Within B3LYP-D4/C-PCM, the sixth transition state in the aqueous cleavage of the Si-N bond of Si(NH2)3-NHSiH3 (a cluster model of silicon nitride) by H3PO4 with H3O⁺ (3 further explicit waters, etchant at 1 mol/L, its parts already together, associative path; at this point: Si-N breaks) is found to have a Si-N distance (bond to the leaving group) of 3.002 Å and a magnitude of the imaginary frequency of 75 cm-1.
Within B3LYP-D4/C-PCM, the third transition state in the aqueous cleavage of the Si-N bond of Si(OH)3-NH2 (a cluster model of silicon nitride) by F⁻ (1 further explicit water, etchant at 1 mol/L, associative path; at this point: H transfer) is found to have a Si-N distance (bond to the leaving group) of 1.996 Å and a magnitude of the imaginary frequency of 431 cm-1.
Within B3LYP-D4/C-PCM, the fifth transition state in the aqueous cleavage of the Si-N bond of Si(NH2)F2-NHSiH3 (a cluster model of silicon nitride) by H3PO4 (3 further explicit waters, etchant at 1 mol/L, associative path; at this point: Si-N breaks) is found to have a Si-N distance (bond to the leaving group) of 3.064 Å and a magnitude of the imaginary frequency of 72 cm-1.
Within B3LYP-D4/C-PCM, the second intermediate in the aqueous cleavage of the Si-N bond of Si(CH3)2(NH2)-NHSiH3 (a cluster model of SiCN) by acid hydrolysis with H3O⁺ (3 further explicit waters, etchant at 1 mol/L, associative path; at this point: adduct) is found to have a Si-N distance (bond to the leaving group) of 2.075 Å, a Si-O distance (new bond) of 1.673 Å and an angle between the new bond and the bond to the leaving group of 84 degrees.
Within ωB97X-D3(BJ), the reactant complex of the gas-phase ligand exchange Cu(Me-amd) + Si2H6 → CuH + CH3NC(CH3)N(CH3)SiH2SiH3 (singlet; Me-amd: N,N'-dimethylacetamidinate) is found to have a Si-N distance (bond that the reaction forms) of 3.41 Å and a Si-N Mayer bond order (bond that the reaction forms) of 0.07.
Within B3LYP-D4/C-PCM, the intermediate in the aqueous cleavage of the Si-N bond of Si(CH2SiH3)(OH)2-NHSiH3 (a cluster model of SiCN) by HF with H3O⁺ (3 further explicit waters, etchant at 1 mol/L, its parts already together, associative path; at this point: adduct) is found to have a Si-N distance (bond to the leaving group) of 2.041 Å, a Si-F distance (new bond) of 1.705 Å and an angle between the new bond and the bond to the leaving group of 174 degrees.
Within ωB97X-D3(BJ), the product complex of the gas-phase ligand exchange Ta((CH3)3CN)(N(CH3)2)3 + Si2H6 → TaH((CH3)3CN)(N(CH3)2)2 + CH3N(CH3)SiH2SiH3 (singlet) is found to have a Si-N distance (bond that the reaction forms) of 1.80 Å and a Si-N Mayer bond order (bond that the reaction forms) of 0.88.
the first intermediate in the aqueous cleavage of the Si-N bond of SiF3-NHSiH3 (a cluster model of silicon nitride) by F⁻ (1 further explicit water, etchant at 1 mol/L, associative path; at this point: adduct) was studied in B3LYP-D4/C-PCM, where its Si-N distance (bond to the leaving group) equals 1.715 Å.
Within B3LYP-D4/C-PCM, the second intermediate in the aqueous cleavage of the Si-N bond of Si(NH2)3-N(CH3)SiH3 (a cluster model of SiCN) by water (3 further explicit waters, in pure water, associative path; at this point: adduct) is found to have a Si-N distance (bond to the leaving group) of 2.032 Å, a Si-O distance (new bond) of 1.664 Å and an angle between the new bond and the bond to the leaving group of 87 degrees.
Within B3LYP-D4/C-PCM, aqueous-phase Si(CH2SiH3)(OH)2-NHSiH3 (before the bond indicated by the dash is attacked) is found to have a Si-N distance (bond to the leaving group) of 1.714 Å.
the second transition state in the aqueous cleavage of the Si-N bond of Si(NHSiH3)F2-NHSiH3 (a cluster model of silicon nitride) by water (3 further explicit waters, in pure water, associative path; at this point: H transfer) was studied in B3LYP-D4/C-PCM, where its Si-N distance (bond to the leaving group) equals 1.745 Å and its magnitude of the imaginary frequency equals 221 cm-1.
Within B3LYP-D4/C-PCM, the fourth intermediate in the aqueous cleavage of the Si-N bond of Si(NH2)3-N(SiH3)2 (a cluster model of silicon nitride) by water (helped by NH3) (3 further explicit waters, etchant at 1 mol/L, associative path; at this point: adduct) is found to have a Si-N distance (bond to the leaving group) of 2.068 Å, a Si-O distance (new bond) of 1.613 Å and an angle between the new bond and the bond to the leaving group of 87 degrees.